{"compound": "intermetallic Ti4Sn", "space_group": "P21/m, No. 11", "system": "temperature: 300", "method": "Boltzmann equation in PET-OMat, on a structure that the potential relaxed and DFT didn't", "remark": "without scattering by electrons or spins; metallic, and in good metals electrons carry most of the heat; the lattice part leaves out scattering by electrons, so may be too high", "lattice thermal conductivity κ_b at 300 K from BTE calculations with an ML potential [W m-1 K-1]": 4.73, "c-axis lattice thermal conductivity at 300 K from the Boltzmann transport equation with a machine-learned potential [W m-1 K-1]": 4.09}